When orthorhombic CaMgAl [Imma, no. 74] is calculated with r2SCAN, the reflectance (λ = 450 nm) is 57 %, the reflectance (λ = 550 nm) is 65 %, the reflectance (λ = 633 nm) is 70 % and the reflectance (λ = 650 nm) is 69 %.

We ran r2SCAN on orthorhombic ScPdAs [Pnma, no. 62] and found that its reflectance (λ = 450 nm) is 49 %, its reflectance (λ = 550 nm) is 52 %, its reflectance (λ = 633 nm) is 52 % and its reflectance (λ = 650 nm) is 52 %.

We ran r2SCAN on Ti4W2Si3C3 [C2/c] and found that its reflectance (λ = 450 nm) is 44 %, its reflectance (λ = 550 nm) is 47 %, its reflectance (λ = 633 nm) is 50 % and its reflectance (λ = 650 nm) is 50 %.

When tetragonal U2RuC2 [I4/mmm, no. 139] is calculated with r2SCAN, the reflectance (λ = 450 nm) is 53 %, the reflectance (λ = 550 nm) is 53 %, the reflectance (λ = 633 nm) is 54 % and the reflectance (λ = 650 nm) is 56 %.

We ran r2SCAN on tetragonal Ca2CuAu4Si3 [P-4m2, no. 115] and found that its reflectance (λ = 450 nm) is 54 %, its reflectance (λ = 550 nm) is 50 %, its reflectance (λ = 633 nm) is 55 % and its reflectance (λ = 650 nm) is 56 %.

We ran r2SCAN on tetragonal CaPt2GaGe [P4/nmm, no. 129] and found that its reflectance (λ = 450 nm) is 54 %, its reflectance (λ = 550 nm) is 67 %, its reflectance (λ = 633 nm) is 71 % and its reflectance (λ = 650 nm) is 71 %.

When orthorhombic Fe3RhPd2 [Cmmm, no. 65] is calculated with r2SCAN, the reflectance (λ = 450 nm) is 60 %, the reflectance (λ = 550 nm) is 60 %, the reflectance (λ = 633 nm) is 60 % and the reflectance (λ = 650 nm) is 60 %.

We ran r2SCAN on tetragonal ScTiRuRh [P4mm, no. 99] and found that its reflectance (λ = 450 nm) is 50 %, its reflectance (λ = 550 nm) is 49 %, its reflectance (λ = 633 nm) is 50 % and its reflectance (λ = 650 nm) is 50 %.

When tetragonal NdB2C2 [P4/mbm, no. 127] is calculated with r2SCAN, the reflectance (λ = 450 nm) is 24 %, the reflectance (λ = 550 nm) is 24 %, the reflectance (λ = 633 nm) is 30 % and the reflectance (λ = 650 nm) is 32 %.

We ran r2SCAN on LaPd4Ag [F-43m] and found that its reflectance (λ = 450 nm) is 56 %, its reflectance (λ = 550 nm) is 53 %, its reflectance (λ = 633 nm) is 51 % and its reflectance (λ = 650 nm) is 52 %.

We ran r2SCAN on hexagonal Nb4InC2Se [P-6m2, no. 187] and found that its reflectance (λ = 450 nm) is 48 %, its reflectance (λ = 550 nm) is 46 %, its reflectance (λ = 633 nm) is 50 % and its reflectance (λ = 650 nm) is 52 %.

We ran r2SCAN on tetragonal MgIr5Al4 [P4/mmm, no. 123] and found that its reflectance (λ = 450 nm) is 43 %, its reflectance (λ = 550 nm) is 46 %, its reflectance (λ = 633 nm) is 48 % and its reflectance (λ = 650 nm) is 48 %.